## fcc palladium, (110) biaxial strain, ε = +0.8%
DFT-r2SCAN results
EPC constant λ: 0.398
electron mean free path at 300 K: 7.528 nm

## Co3In2Ge (space group Cmmm)
PET-OMat-S (machine-learned potential) results
remark: without LO-TO splitting
ω_max(Γ): 268 cm⁻¹